Calculated properties

## clean Nb(110), ordered monolayer of the phosphonic acid C18H39O3P (R-PO(OH)2 → RPO3H* + ½ H2, R = octadecyl)
BEEF-vdW on rev-vdW-DF2 geometries results
remark: this kind of calculation missed its lab check
SAM packing density with the lowest energy per adsorbate (3.72 vs 4.34 vs 5.21): 3.72 molecules/nm²

## clean Rh(111), ordered monolayer of the phosphonic acid C4H11O3P (R-PO(OH)2 → RPO3* + H2, R = butyl)
rev-vdW-DF2 results
remark: this kind of calculation missed its lab check
SAM packing density with the lowest energy per adsorbate (3.22 vs 4.02 vs 4.6): 3.22 molecules/nm²

## bare Ta(110), ordered monolayer of the phosphonic acid C8H19O3P (R-PO(OH)2 → RPO3* + H2, R = octyl)
rev-vdW-DF2 results
remark: this kind of calculation missed its lab check
SAM packing density with the lowest energy per adsorbate (3.72 vs 4.35 vs 5.21): 3.72 molecules/nm²

## unfunctionalized AlN(10-10), ordered monolayer of the thiol C11H22S (R-SH → RS* + H*, R = undec-10-enyl, H* on a surface anion)
optB88-vdW on rev-vdW-DF2 geometries results
remark: this kind of calculation missed its lab check
SAM packing density with the lowest energy per adsorbate (2.59 vs 3.24 vs 4.32): 3.24 molecules/nm²

## clean Au(111), ordered monolayer of the amine C8H19N (R-NH2 → RNH2*, R = octyl)
optB88-vdW on rev-vdW-DF2 geometries results
remark: this kind of calculation missed its lab check; without the herringbone reconstruction; at one density or more, not every molecule is bonded to the surface
SAM packing density with the lowest energy per adsorbate (3.92 vs 4.58 vs 5.49): 5.49 molecules/nm²

## clean monoclinic ZrO₂(-111), ordered monolayer of the alcohol C8H18O (R-OH → RO* + H*, R = octyl, H* on a surface anion)
rev-vdW-DF2 results
remark: this kind of calculation missed its lab check; at one density or more, protons moved, so the layer isn't quite the equation's product
energetically most favourable coverage on a per-molecule basis, of 2.25 and 4.51: 2.25 molecules/nm²

## bare Pd(111), ordered monolayer of the carboxylic acid C7H6O2 (R-COOH → RCOO* + ½ H2, R = phenyl)
optB88-vdW on rev-vdW-DF2 geometries results
remark: this kind of calculation missed its lab check; r2SCAN+rVV10's magnetism here may be an artefact; at one density or more, without spin, though the layer may be magnetic
SAM packing density with the lowest energy per adsorbate (3.81 vs 4.36 vs 5.09): 5.09 molecules/nm²

## clean Pt(111), ordered monolayer of the phosphonic acid C2H7O3P (R-PO(OH)2 → RPO3H* + ½ H2, R = ethyl)
BEEF-vdW on rev-vdW-DF2 geometries results
remark: this kind of calculation missed its lab check; at one density or more, includes a rearrangement of the surface
SAM packing density with the lowest energy per adsorbate (3.75 vs 4.28 vs 5): 3.75 molecules/nm²